Si0.5Ge0.5(100) with each Si–Ge dimer capped by OH at Si and H at Ge, alternating sides along the row, etch step (*GeH)(*Si)2Si(OH) + HF(g) + H2O(g) → (*Si)2SiF(OH) + *GeH2 + H2O(g) (HF breaking the Si-Ge dimer bond, with H2O as the proton's relay), Si site, nearest neighbors before the step: O 1.66 Å, Si 2.35 Å, Si 2.36 Å, Ge 2.47 Å, bond broken: 2.47 Å, cell area: 1.22 nm²
functional: HSE06-D3(BJ)//r2SCAN+rVV10 with a ωB97M-V cluster correction
remark: not checked against measurements; one random arrangement of the alloy
pre-reaction coadsorption energy of the two molecules (negative values indicate binding): -1.13 eV
ΔE_rxn with reactants and products at infinite separation: -1.57 eV
ΔE_rxn from isolated reactants to adsorbed products (before desorption): -1.86 eV
energy required to desorb the volatile reaction product: 0.29 eV

silicon nitride wet-etch step in which aqueous HF with H3PO4 breaks the Si-N bond of the model cluster Si(NH2)3-NH2, 3 extra explicit H2O, [preassociated etchant] = 1 M, associative mechanism
functional: ωB97M-V/C-PCM//B3LYP-D4
remark: this method missed its lab check; another of the molecules may react from a side branch more easily; ωB97M-V's Si-N barriers are far below those from measured etch rates
largest free energy barrier at 25 °C measured from the reactants or any preceding on- or off-pathway minimum: 41.3 kJ/mol
log₁₀(k_TST/s⁻¹) per bond (25 °C, [preassociated etchant] = 1 M): 5.6

amorphous Si3N4 with 4.3 × 10¹⁴ F/cm² and 4.3 × 10¹⁴ NH/cm², etch step (*N)2(*NH)SiF + HF(g) + HF(g) → (*N)(*NH)SiF2 + *NH + HF(g) (HF breaking the Si-N back bond (to *N), with a second HF as the proton's relay), at the silicon atom that originally has one 1.59 Å Si-F bond and 1.69, 1.80 and 1.84 Å Si-N bonds, losing the 1.80 Å bond, 1.16 nm² per cell
functional: RPBE//r2SCAN+rVV10
remark: not checked against measurements; a better way to the gas may need less; a ligand bridges two atoms, which the equation doesn't show; its edge-sharing tetrahedra may be unusually reactive; one patch of a glass that a learned potential made; one site of one small amorphous model; the surface is metastable, as it has a lower form
energy required to desorb the volatile reaction product: 0.24 eV

regular Ge-Ge bond decorated with 2 F near the Ge(001)/nitrided GeO2 interface, at a depth of 1.1 Å in the Ge from interface 2
functional: hybrid DFT (HSE06)
remark: one site in one model; a metastable level; includes a wider rearrangement of the stack; this method missed its lab check
Et − Ev (+2/+1), Ge: 0.48 eV

quartz (SiO2) (P3221, No. 154), interstitial Li complexed with a Sn-for-Si substitution, charge 0, spin 1/2, about C1 symmetry, nucleus: Si with 4 O at 1.59 to 1.62 Å, 3.22 Å from the atom with the most spin
functional: r2SCAN on HSE06 geometries
remark: the isotropic part lacks core polarization
²⁹Si isotropic hf coupling (Axx + Ayy + Azz)/3: -5.94 MHz
A_dip(²⁹Si) (A∥ = A_iso + 2A_dip): -1.32 MHz

one Sr atom on free-standing monolayer 1H-MoSe2 with one Se vacancy in the upper face
functional: RPBE on r2SCAN+rVV10 geometries
remark: the same calculation in r2SCAN+rVV10 missed its lab check
E_sheet + E_free atom − E_sheet+atom at the most stable site: 2.81 eV
energy of the transition state for crossing the sheet, with the free atom as zero: 3.89 eV
energy change from an adatom on the pristine sheet to the most stable site: -2.40 eV
energy at the through-sheet saddle point with respect to an adatom on the defect-free sheet: 4.30 eV

AlN(0001), with three F for every four top Al atoms, etch step *AlF2 + *N + HF(g) + H2O(g) → *AlF2-F + *N-H + H2O(g) (HF splitting its H-F bond over AlF2 and N, with H2O as the proton's relay), in-plane cell area of 1.00 nm²
functional: r2SCAN+rVV10
remark: not checked against measurements; a barrierless path may exist; a higher saddle may lie on the way; a lower path may exist; the polar slab has an unscreened field; the saddle covers only a later part of the step
Ea (from the adsorbed state): 2.46 eV
transition-state energy relative to the separated reactants: -1.87 eV

W (Im-3m), ordered alloy with Ag on 1 of 16 W sites, neutral W15Ag cell of symmetry Pm-3m, in tension along [100], other stresses relaxed
functional: DFT (r2SCAN)
transverse strain along [010] at 15% tensile strain: -4.9 %
transverse strain along [010] at 16.3% tensile strain: -5.4 %
transverse strain along [010] at 17.5% tensile strain: -5.8 %
transverse strain along [010] at 18.1% tensile strain: -6.1 %
transverse strain along [010] at 18.8% tensile strain: -6.5 %
transverse strain along [010] at 20% tensile strain: -7.1 %

amorphous In-Ga-Zn oxide (In:Ga:Zn = 5:1:6), O atom (bonded to 1 In and 3 Zn; 3.63 Å from the defect) at interstitial H (charge -1; as a hydroxyl; nearest metals Zn at 2.5 Å, Zn at 2.6 Å, Ga at 2.7 Å, In at 2.7 Å and In at 2.8 Å)
functional: DFT (r2SCAN)
remark: not checked against measurements; a learned potential made the glass; it may ionize in a larger cell; metals trap two of the electrons, and in HSE06 such forms are almost never as stable as charge +1; includes a lasting rearrangement of the glass; without the cell's charged background, about 0.2 eV higher per unit of positive charge; with the core hole its sign may differ
O 1s XPS binding energy shift (initial-state approximation) referenced to the mean of all O sites in the defect-free film: 0.31 eV
O 1s binding energy shift in the initial-state approximation, relative to the same atom without the defect: 0.15 eV

otherwise H-terminated Ge(110), reaction BCl3(g) → BCl2* + Cl* (dissociative adsorption) at two bonded surface atoms (bare Ge and bare Ge), surface supercell of 1.36 nm²
functional: transition-state theory on HSE06-D3(BJ)//r2SCAN+rVV10
remark: r2SCAN+rVV10 missed its lab check on barriers; a barrierless path may exist
log10 of the reaction rate per free site in s⁻¹ from the gas at 1 Torr and 400 °C: 4.3
log10 of the reaction rate per free site in s⁻¹ from the gas at 1 Torr and 500 °C: 4.0
common logarithm of the rate constant in s⁻¹ for the adsorbed reactant to cross the barrier at 300 °C: 11.4
common logarithm of the rate constant in s⁻¹ for the adsorbed reactant to cross the barrier at 400 °C: 11.5
common logarithm of the rate constant in s⁻¹ for the adsorbed reactant to cross the barrier at 500 °C: 11.6

amorphous Ga-Zn oxide (Ga:Zn = 1:5), O atom (bonded to 4 Zn at 1.96 to 2.09 Å), defect-free, quenched sample 7
functional: LAK on r2SCAN geometries
remark: such values missed their lab check; a learned potential made the glass
¹⁷O quadrupolar coupling constant C_Q: -1.50 MHz

HfAl3 (I4/mmm, No. 139), substrate-free layer, 2.96 nm thick, parallel to the (101) plane, D0_22, 33-layer slab, both surfaces Al-terminated, cleavage plane 0.90 Å above the next Al plane
functional: RPBE on rescaled r2SCAN geometries
remark: this method missed its lab check on elements' work functions; partly reconstructed from the ideal cut
WF: 4.06 eV